Simulation summary

compound, space group, theory, local magnetic moment on Al [μB]
Ca3Al, "Cmcm, orthorhombic", r2SCAN, 0.09